Simulation summary

With PBE+D3(BJ), we obtain for a free-standing 2D crystal of SnZnSe2 (#160) (2 layers thick) a mean distance to the nearest neighbour of 2.563 Å, a height between the outermost atoms of 12.71 Å and a mean spacing of the layers of 7.844 Å. Calculations on a Cd2ZnS2Se(010) slab (#44) (18.2 Å thick layer) with GGA-PBE (remark: doubtful: it includes the strain energy of another functional's geometry) yield a surface energy of 0.4 J/m2. With GFN1-xTB (tight binding), we obtain for a neutral S-on-Nb antisite in a sheet of NbS2 (36-atom cell) a density of states within about 0.4 eV of the Fermi level of 0.757 states/eV per atom. With GGA-PBEsol, we obtain for a P_S center in Al2CS (#160) (doped with 25% phosphorus) a lattice constant a of 3.402 Å, a lattice constant c of 18.96 Å, a mean distance from the doped site to its nearest neighbour of 1.779 Å and a change in volume per atom of 0.298 %. Calculations on a Cu2InScO4(11-20) slab (#164) (6.5 Å thick layer) with r²SCAN yield a mean distance to the nearest neighbour of 1.875 Å, a distance between the film's outermost nuclei of 5.019 Å and a shortest distance between two atoms of 1.811 Å. With AM05, we obtain for a Ca2CuO2Cl2(100) slab (#139) (9.5 Å thick layer) a density of states within about 0.2 eV of the Fermi level of 0.226 states/eV per atom. Calculations on a TiVSi4(110) slab (#22) (4.0 Å thick layer) with GGA-PBEsol yield a surface energy of 2.1 J/m2. Calculations on ordered AuBr0.5Cl0.5 (#119) with PET-MAD-S 1.6+D3(BJ) (machine-learned potential) yield a shear modulus (Hill average) of 2.51 GPa, a Young's modulus (Hill average) of 7.23 GPa, a highest zone-centre vibration of the computed cell of 310.1 cm⁻¹, an energy of mixing from AuCl and AuBr in the I41/amd structure of -2.700 meV/atom and a Poisson's ratio (Hill average) of 0.439.